Compound & Case & Theory & Remark & Result \\
\hline
HfO$_2$ in the polar orthorhombic Pca2_1 structure with Mg replacing 3.12% of the cations and O vacancies on 1.56% (compensating) and 1.56% (uncompensated) of the O sites & stress-free, Hf$_{31}$MgO$_{62}$ SQS supercell, one configuration & r2SCAN+rVV10 & - & mean Z* of Mg 2.32 e; mean Z* of Hf 5.12 e; mean Z* of O -2.60 e \\
a-In–Ga–Zn–O with cation ratio In:Ga:Zn = 1:3:6 & O atom (bonded to 2 Ga and 1 Zn; 3.40 Å from the defect) at an O vacancy with one H 4.2 Å away (charge -1; as H on metal; the missing O was bonded to 1 Ga and 3 Zn; the metals nearest to the vacant site are Zn at 1.4 Å, Zn at 1.4 Å, Zn at 1.6 Å, Zn at 3.4 Å and Zn at 3.4 Å) & DFT-r2SCAN & such values missed their lab check; a learned potential made the glass; metals trap two of the electrons, and in HSE06 such forms are almost never as stable as charge +1 & C_Q(¹⁷O) 5.07 MHz; electric-field-gradient (EFG) asymmetry η 0.12 \\
vapor-phase conversion of WO$_2$Cl$_2$ and Ga(CH$_3$)$_3$ into WO$_2$(CH$_3$)Cl and Ga(CH$_3$)$_2$Cl by exchange of ligands & - & PW6B95-D3(BJ)//ωB97X-D3(BJ) & not checked against measurements; DFT didn't confirm the whole path; part of the path wasn't followed, so the barrier may be higher & singlet TS enthalpy at 298 K with respect to the isolated reactants -12.6 kJ mol⁻¹ \\
a-In–Ga–Zn–O with cation ratio In:Ga:Zn = 1:3:2 & H atom (neighbours Ga at 1.55 Å (which has 3 O); nearest O at 2.48 and 2.49 Å) at an O vacancy with one H 3.9 Å away (charge 0; as H on metal; the missing O was bonded to 2 Ga and 1 Zn; the metals nearest to the vacant site are Zn at 1.4 Å, Ga at 1.9 Å, Ga at 2.3 Å, Zn at 3.1 Å and Zn at 3.7 Å) & HSE06 on r2SCAN geometries & not checked against measurements; a learned potential made the glass; this form is never the stable one in HSE06 & isotropic hyperfine coupling a$_{iso}$(¹H) 1.4 MHz; ¹H A-tensor principal value (smallest by absolute value) 0.5 MHz; ¹H HFCC (intermediate-magnitude principal component) 0.6 MHz; ¹H A-tensor principal value (largest by absolute value) 3.1 MHz \\